DFT results

HgGaTeI (P3m1, no. 156)
functional: PBEsol+D4
cell volume per atom: 31.2 Å^3/atom

K3Lu3Se4S2 (C2/m, no. 12)
functional: r²SCAN+D3(BJ)
cell volume per atom: 26.6 Å^3/atom

MoIr4Al3 (P4/mmm)
functional: HSE
cell volume per atom: 13.9 Å^3/atom

Sr2Ca4TeSe2S3 (C2)
functional: PET-MAD-S 1.6 (machine-learned potential)
cell volume per atom: 27.2 Å^3/atom

AgCu8 (I4/mmm, no. 139), +0.8% (001) biaxial strain
functional: GGA-PBEsol
cell volume per atom: 12.0 Å^3/atom

Nb5In (P4/mmm, no. 123)
functional: PET-OMat-S (machine-learned potential)
cell volume per atom: 18.9 Å^3/atom

CuTi2Sb2P (Cm, no. 8)
functional: PET-OMAD-S (machine-learned potential)
remark: doubtful: it relaxed to a cell whose proportions differ from the given one's by over 8%
cell volume per atom: 17.8 Å^3/atom

MgGa2S3Se (P1, no. 1)
functional: DFT-LDA
cell volume per atom: 21.9 Å^3/atom

ZnZrF6 (R-3), +1.6% uniaxial strain along [0001]
functional: PET-OMAD-S (machine-learned potential)
cell volume per atom: 16.3 Å^3/atom

Ti2Nb2C3 (I4/mmm, no. 139)
functional: r²SCAN
cell volume per atom: 12.2 Å^3/atom

ordered HgSn2Se2.5Te0.5 (P3m1, no. 156)
functional: r²SCAN
cell volume per atom: 26.7 Å^3/atom

YAgAu2 (I4/mmm, no. 139)
functional: GGA-PBEsol
cell volume per atom: 19.5 Å^3/atom

HgAlTlSnBr4 (Cm)
functional: GGA-PBEsol
cell volume per atom: 30.3 Å^3/atom

LiHgN (R3m, no. 160)
functional: GGA-PBEsol
cell volume per atom: 14.8 Å^3/atom

In4Ga3P3As4 (R3m), +3% uniaxial strain along [0001]
functional: r²SCAN
cell volume per atom: 25.3 Å^3/atom

Cs3PO2S2 (Imm2, no. 44)
functional: GGA-PBEsol
cell volume per atom: 29.5 Å^3/atom